transition-state theory on HSE06-D3(BJ)//r2SCAN+rVV10 run on amorphous Ta₂O₅ with 4.7×10¹⁴ OH/cm², MoCl5 adsorbed on a full inhibitor layer of trimethoxy(propyl)silane (bound by Si(nPr)(OMe)3 + H* → SiC5H13O2* + CH4O; 1.6 per nm²), less one molecule per cell,, surface cell area 1.27 nm² (remark: not checked against measurements; one patch of a glass that a learned potential made; the slab has a lower form; with estimated vibrations) finished: Arrhenius E_des for intact molecular desorption at 400 °C = 1.53 eV, base-10 logarithm of the rate constant for desorption of the intact molecule in s⁻¹ at 250 °C = 2.9, base-10 logarithm of the rate constant for desorption of the intact molecule in s⁻¹ at 400 °C = 6.2, base-10 logarithm of the rate constant for desorption of the intact molecule in s⁻¹ at 550 °C = 8.3
transition-state theory on r2SCAN+rVV10 run on clean W(110) surface, HfCl4 adsorbed on a full inhibitor layer of acetone (bound by acetone → C3H5O* + ½ H2; 4.7 per nm²), in-plane cell area 1.48 nm², pressure of the gas 10 Pa (remark: not checked against measurements; the adsorbed precursor has a lower state, perhaps behind a barrier; with estimated vibrations) finished: log10 θeq of the intact molecule at 250 °C, neglecting reactions = -9.0
ωB97M-V//r2SCAN+rVV10 run on monoclinic HfO₂(-111) chlorinated to 2.3 Cl/nm² at terminal sites and 6.9 Cl/nm² at bridging sites, tetrakis(tert-butoxo)hafnium adsorbed, surface cell area 1.31 nm² (remark: not checked against measurements; includes the strain of a crowded layer) finished: energy of molecular adsorption, with negative values meaning bound = -1.15 eV
transition-state theory on optB88-vdW//r2SCAN+rVV10 run on amorphous SiO2 with 4.1 OH per nm², bis(hexafluoroacetylacetonato)copper adsorbed on a full inhibitor layer of (dimethylamino)trimethylsilane (bound by SiMe3(NMe2) + H* → SiC3H9* + C2H7N; 2.8 per nm²), 1.45 nm² cell, gas at 10 Pa (remark: not checked against measurements; crowded by its periodic images; one patch of a glass that a learned potential made; the slab has a lower form; with estimated vibrations) finished: log10 θeq of the intact molecule at 250 °C, neglecting reactions = -4.4
r2SCAN+rVV10 run on TiN (100), bare, reaction Co(CO)3(NO) → O* + C3CoNO3* at a full inhibitor layer of aniline (bound by aniline → C6H6N* + ½ H2; 4.5 per nm²), less one molecule per cell,, surface cell area 1.78 nm² finished: partial charge of the reacting Ti atom at the transition state from Bader analysis = 1.89 e, partial charge of the reacting O atom at the transition state from Bader analysis = -0.78 e
r2SCAN+rVV10 run on bare NiSi(010) slab cut from the Pnma cell with b as its shortest edge, reaction Hf(NMe2)4 → C8H23HfN4* + H* (by C-H scission; Hf(NMe2)4 = tetrakis(dimethylamido)hafnium) at a full inhibitor layer of aniline (bound by aniline → C6H6N* + H*; 2.7 per nm²), surface cell area 1.13 nm² (remark: not checked against measurements; the slab has a lower form) finished: ETS relative to the separated reactants = 0.48 eV, activation energy from the adsorbed state = 1.54 eV, shift of the transition-state energy by the inhibitor, inhibited less uninhibited surface, each at its best site = 2.91 eV, E(adsorbed products) − E(separated reactants) = -1.00 eV
HSE06-D3(BJ)//r2SCAN+rVV10 run on Si₀.₅Ge₀.₅(100) terminated with OH on the Si atom and H on the Ge atom of every dimer, on alternate sides of the row, reaction Ge-H* + Ru(EtCp)2 → Ge-Ru(EtCp)* + EtCpH (Ru(EtCp)2 = bis(ethylcyclopentadienyl)ruthenium), surface cell area 1.22 nm² (remark: not checked against measurements; one random arrangement of the alloy) finished: E(adsorbed products) − E(separated reactants) = -0.24 eV, E(separated products) − E(separated reactants) = 1.51 eV, energy of desorption of the volatile product = 1.75 eV
transition-state theory on r2SCAN+rVV10 run on bare cubic TaN(100), distorted, HfCl4 adsorbed on a full inhibitor layer of (dimethylamino)trimethylsilane (bound by SiMe3(NMe2) → SiC5H14N* + ½ H2; 1.9 per nm²), 1.54 nm² cell, gas at 10 Pa (remark: not checked against measurements; its electronic state is in doubt; the ideal slab's distortion is peculiar to this cell; with estimated vibrations) finished: log10 θeq of the intact molecule at 250 °C, neglecting reactions = 0.0
transition-state theory on optB88-vdW//r2SCAN+rVV10 run on clean Co(0001) surface, dicarbonyl(cyclopentadienyl)cobalt adsorbed on a full inhibitor layer of acetylacetone (enol) (bound by Hacac → C5H7O2* + ½ H2; 2.7 per nm²), less one molecule per cell,, surface cell area 1.47 nm² (remark: not checked against measurements; with estimated vibrations) finished: Arrhenius E_des for intact molecular desorption at 250 °C = 2.12 eV, base-10 logarithm of the rate constant for desorption of the intact molecule in s⁻¹ at 150 °C = -6.6, base-10 logarithm of the rate constant for desorption of the intact molecule in s⁻¹ at 250 °C = -1.8, base-10 logarithm of the rate constant for desorption of the intact molecule in s⁻¹ at 350 °C = 1.5
transition-state theory on ωB97M-V//r2SCAN+rVV10 run on amorphous Al₂O₃ with 7.2 OH per nm² on which Ru(chd)(CO)₃ has adsorbed as Ru(chd)(CO)₂* with release of CO, reaction Ru(chd)(CO)2* + H2 → Ru(chd)(CO)(H2)* + CO, in-plane cell area 1.11 nm², pressure of the gas 10 Pa (remark: not checked against measurements; one patch of a glass that a learned potential made; the ligand could probably leave far faster unaided; the slab has a lower form) finished: log10 k_fwd (k_fwd in s⁻¹, adsorbed reactant) at 250 °C = -2.1
rev-vdW-DF2//r2SCAN+rVV10 run on clean Cu(111) surface, reaction HfCl4 → HfCl3* + Cl* at a full inhibitor layer of CF3C2H4SH (bound by CF3C2H4SH → C3H4SF3* + ½ H2; 6.1 per nm²), less one molecule per cell,, surface cell area 1.48 nm² (remark: not checked against measurements; the inhibitors move aside, over an unknown barrier; the reference layer relaxed to a lower form; the top may be a constrained point on the way into the layer) finished: ETS relative to the separated reactants = 1.42 eV, activation energy from the adsorbed state = 1.77 eV, shift of the transition-state energy by the inhibitor, inhibited less uninhibited surface, each at its best site = 2.06 eV
transition-state theory on r2SCAN+rVV10 run on clean Mo(110) surface, MoO2Cl2 adsorbed on a full inhibitor layer of 1-octanethiol (bound by OctSH → C8H17S* + ½ H2; 5.9 per nm²), less one molecule per cell,, in-plane cell area 1.54 nm², pressure of the gas 10 Pa (remark: not checked against measurements; it binds more strongly between the inhibitors; the adsorbed precursor has a lower state, perhaps behind a barrier; the reference layer relaxed to a lower form; with estimated vibrations) finished: log10 θeq of the intact molecule at 400 °C, neglecting reactions = -7.3